bare Rh(111), ordered monolayer of the thiol C8H18S (R-SH → RS* + ½ H2, R = octyl), 4.02 molecules per nm², 1 per cell | BEEF-vdW on rev-vdW-DF2 geometries (remark: not checked against measurements) | energy change per molecule on reaction of the gas with the uncoated surface (negative if energy is released): -2.02 eV | φ (uncoated substrate): 5.35 eV
bare Mo(110), ordered monolayer of the alcohol C12H26O (R-OH → RO* + ½ H2, R = dodecyl), 4.09 molecules per nm², 2 per cell | r2SCAN+rVV10 on rev-vdW-DF2 geometries (remark: not checked against measurements) | energy change per molecule on reaction of the gas with the uncoated surface (negative if energy is released): -2.74 eV | φ (uncoated substrate): 4.77 eV
bare Cu(100), ordered monolayer of the sulfonic acid C18H38O3S (R-SO3H → RSO3* + ½ H2, R = octadecyl), 3.94 molecules per nm², 1 per cell | r2SCAN+rVV10 on rev-vdW-DF2 geometries (remark: not checked against measurements) | energy change per molecule on reaction of the gas with the uncoated surface (negative if energy is released): -3.12 eV | φ (uncoated substrate): 4.70 eV
H-terminated Si(111) (one H per surface Si atom), ordered monolayer of the alkene C13H26 (Si-H* + R-CH=CH2 → Si-CH2CH2R*, R = undecyl), surface density 5.21 molecules per nm², 2 in each cell | BEEF-vdW on rev-vdW-DF2 geometries (remark: not checked against measurements) | energy change per molecule on reaction of the gas with the uncoated surface (negative if energy is released): -0.63 eV
Al₂O₃(0001) (α phase, clean surface), ordered monolayer of the phosphonic acid C12H24F3O3P (R-PO(OH)2 → RPO3H* + H*, R = 12,12,12-trifluorododecyl, H* on a surface anion), surface density 2.56 molecules per nm², 1 in each cell | r2SCAN+rVV10 on rev-vdW-DF2 geometries (remark: not checked against measurements; protons moved, so the layer isn't quite the equation's product; includes a rearrangement of the surface) | energy change per molecule on reaction of the gas with the uncoated surface (negative if energy is released): -5.49 eV
bare Ru(0001), ordered monolayer of the thiol C8H18S (R-SH → RS* + ½ H2, R = octyl), 5.29 molecules per nm², 1 per cell | optB88-vdW on rev-vdW-DF2 geometries (remark: not checked against measurements) | energy change per molecule on reaction of the gas with the uncoated surface (negative if energy is released): -2.83 eV
pristine (001) facet of monoclinic-phase HfO₂, ordered monolayer of the phosphonic acid C12H27O3P (R-PO(OH)2 → RPO3H* + H*, R = dodecyl, H* on a surface anion), surface density 3.79 molecules per nm², 1 in each cell | rev-vdW-DF2 (remark: not checked against measurements; includes a rearrangement of the surface) | energy change per molecule on reaction of the gas with the uncoated surface (negative if energy is released): -4.34 eV | grafting energy per unit area from the vapour onto the ungrafted surface (negative = favourable): -16.4 eV/nm²
bare W(110), ordered monolayer of the alcohol C12H26O (R-OH → RO* + ½ H2, R = dodecyl), 4.72 molecules per nm², 1 per cell | BEEF-vdW on rev-vdW-DF2 geometries (remark: not checked against measurements) | energy change per molecule on reaction of the gas with the uncoated surface (negative if energy is released): -1.97 eV | φ (uncoated substrate): 5.07 eV
α-cristobalite SiO₂(101) with 4.9 Q³ silanols per nm², ordered monolayer of the silanetriol C8H20O3Si (O-H* + R-Si(OH)3 → O-Si(OH)2R* + H2O, R = octyl), surface density 2.45 molecules per nm², 1 in each cell | rev-vdW-DF2 (remark: not checked against measurements; the silanes aren't cross-linked) | energy change per molecule on reaction of the gas with the uncoated surface (negative if energy is released): -1.37 eV | grafting energy per unit area from the vapour onto the ungrafted surface (negative = favourable): -3.4 eV/nm²
adsorbate-free Co(0001) surface, ordered monolayer of the thiol C12H23F3S (R-SH → RS* + ½ H2, R = 12,12,12-trifluorododecyl), surface density 3.17 molecules per nm², 1 in each cell | rev-vdW-DF2 (remark: not checked against measurements) | energy change per molecule on reaction of the gas with the uncoated surface (negative if energy is released): -2.75 eV | grafting energy per unit area from the vapour onto the ungrafted surface (negative = favourable): -8.7 eV/nm² | φ (uncoated substrate): 5.23 eV
4H-SiC(0001), with one OH on each top Si atom, ordered monolayer of the silanetriol C12H28O3Si (O-H* + R-Si(OH)3 → O-Si(OH)2R* + H2O, R = dodecyl), surface density 4.07 molecules per nm², 1 in each cell | rev-vdW-DF2 (remark: not checked against measurements; on the hexagonally stacked one of this polytype's two terraces; the silanes aren't cross-linked) | energy change per molecule on reaction of the gas with the uncoated surface (negative if energy is released): -1.33 eV | grafting energy per unit area from the vapour onto the ungrafted surface (negative = favourable): -5.4 eV/nm²
bare TiN(100), ordered monolayer of the amine C18H39N (R-NH2 → RNH2*, R = octadecyl), 3.2 molecules per nm², 2 per cell | optB88-vdW on rev-vdW-DF2 geometries (remark: not checked against measurements) | energy change per molecule on reaction of the gas with the uncoated surface (negative if energy is released): -3.00 eV
adsorbate-free Au(111) surface, ordered monolayer of the thiol C12H10S (R-SH → RS* + ½ H2, R = biphenyl-4-yl), surface density 4.58 molecules per nm², 2 in each cell | optB88-vdW on rev-vdW-DF2 geometries (remark: not checked against measurements; without the metal adatoms that real thiolates bind; without the herringbone reconstruction) | energy change per molecule on reaction of the gas with the uncoated surface (negative if energy is released): -1.29 eV
H-terminated Ge(100)-(2×1) (one H per dimer atom), ordered monolayer of the alkene C12H7F17 (Ge-H* + R-CH=CH2 → Ge-CH2CH2R*, R = 1H,1H,2H,2H-perfluorodecyl), surface density 3.13 molecules per nm², 2 in each cell | optB88-vdW on rev-vdW-DF2 geometries (remark: not checked against measurements) | energy change per molecule on reaction of the gas with the uncoated surface (negative if energy is released): -2.49 eV
adsorbate-free Ta(110) surface, ordered monolayer of the phosphonic acid C8H19O3P (R-PO(OH)2 → RPO3H* + ½ H2, R = octyl), surface density 5.21 molecules per nm², 2 in each cell | rev-vdW-DF2 (remark: not checked against measurements) | energy change per molecule on reaction of the gas with the uncoated surface (negative if energy is released): -3.43 eV | grafting energy per unit area from the vapour onto the ungrafted surface (negative = favourable): -17.9 eV/nm² | φ (uncoated substrate): 5.02 eV
adsorbate-free Pt(111) surface, ordered monolayer of the thiol C12H26S (R-SH → RS* + ½ H2, R = dodecyl), surface density 3.75 molecules per nm², 1 in each cell | rev-vdW-DF2 (remark: not checked against measurements) | energy change per molecule on reaction of the gas with the uncoated surface (negative if energy is released): -2.57 eV | grafting energy per unit area from the vapour onto the ungrafted surface (negative = favourable): -9.6 eV/nm² | φ (uncoated substrate): 5.97 eV